## PbZn4Te5 (lead zinc telluride) in #44, lattice fixed to that of HgZn4Te5
HSE06 results
theoretical energy band gap: 1.50 eV

## PdSnS4 (palladium tin sulfide) in #12
rVV10 results
cell volume per atom: 21.3 Å³/atom

## Sc2InN3 (scandium indium nitride) in #15
GW (G0W0@HSE06) results
theoretical energy band gap: 2.61 eV

## Mg3CdO4 in Pmmm, +0.75% uniaxial strain along [100]
PBEsol+D3 results
strain energy per atom: 0.431 meV per atom
uniaxial tensile stress (negative in compression): 1.745 GPa

## Rb2NaLiS2 (rubidium sodium lithium sulfide) in #115
PET-OMat-S (machine-learned potential) results
VRH shear modulus G: 11.81 GPa
modulus of elasticity (Hill average): 30.22 GPa
stiffness matrix element C11: 39.56 GPa
stiffness matrix element C12: 14.24 GPa
stiffness matrix element C13: 16.29 GPa
stiffness matrix element C33: 33.28 GPa

## BiCd3ClI2 in #6
HSE12s results
K_0: 15 GPa

## Li2MgHgAs2 (lithium magnesium mercury arsenide) in #115
PBEsol results
heat of formation: -0.53 eV atom⁻¹

## AgAuBa2Se2Te4Y2 in #38
r²SCAN+D3(BJ)-ATM results
electron band mass: 0.57 m_0